With r²SCAN+rVV10, we obtain for Rb2OsI2Br4 (Fmmm) a net moment of 0.00 μB/atom.
Calculations on CaGd2S2F4 (I4/mmm) with r2SCAN yield a mean spins with what they induce (Gd) of 7 μB.
With r²SCAN+U, we obtain for rock-salt MnO a mean Bader charge (Mn) of 1.48 e and a mean Bader charge (O) of -1.48 e.
Calculations on Ti3Co2Ga (P4/mmm) with r2SCAN yield an interband ε2 (3 eV) of 22 and an interband ε2 (5 eV) of 9.6.
With r²SCAN+U, we obtain for LaMo2F11 (Ibam) a mean spins with what they induce (Mo) of 2 μB.
Calculations on Ca2ZnF6 (P2_1/c) with r²SCAN shifted to the HSE06 gap yield a refractive index at long wavelengths of 1.45, an electronic permittivity of 2.09, a refractive index at 589 nm of 1.45, a birefringence at long wavelengths of 0.017, a birefringence at 589 nm of 0.017 and a Abbe number of 100.
With r²SCAN+rVV10, we obtain for (NH4)2SiF6 (P6_3mc) an electrons per atom (filled shells, N 2p) of 4.2, a band centre from the valence band top (filled shells, N 2p) of -5.36 eV, an electrons per atom (filled shells, H 1s) of 0.4, a band centre from the valence band top (filled shells, H 1s) of -5.42 eV, an electrons per atom (filled shells, Si 3p) of 0.6 and a band centre from the valence band top (filled shells, Si 3p) of -3.69 eV.
With r2SCAN, we obtain for CsSF5 (P2_1/m) an energy above hull of 0.0 meV/atom, a cohesive energy of 3.29 eV/atom and a density of 3.30 g/cm³.
Calculations on K2LaIO6 (Fm-3m) with r2SCAN yield an energy above hull of 0.0 meV/atom, a cohesive energy of 4.25 eV/atom, a density of 4.77 g/cm³ and a formation energy with spin-orbit coupling of -1.849 eV/atom.
With r2SCAN, we obtain for BaPt2SnSb (P2_1/m) an energy of formation of -0.88 eV/atom.
Calculations on ZrRh2 (Pnma) with r2SCAN yield an energy of formation of -0.80 eV/atom.
With r2SCAN, we obtain for Mg3Ni2In (Fd-3m) a permittivity at 633 nm (ε1) of -13 and a permittivity at 633 nm (ε2) of 25.
With r2SCAN, we obtain for Ti2Ta3W2 (C2/m) a calculated band gap with spin-orbit coupling of 0.00 eV.
With r2SCAN, we obtain for Na2NbReO6 (P2_1/c) a nearest neighbours (Re–O) of 1.93 Å, a nearest neighbours (Nb–O) of 1.98 Å and a nearest neighbours (Na–O) of 2.46 Å.
Calculations on Mg2RhIr2Zn5 (P4/mbm) with r2SCAN yield a colour CIELAB (L*) of 73, a colour CIELAB (a*) of 0.00, a colour CIELAB (b*) of 2 and a colour CIELAB (C*) of 2.
With r2SCAN, we obtain for SrCu3O4 (Cmmm) a mean electron mass of 1.10 m_e.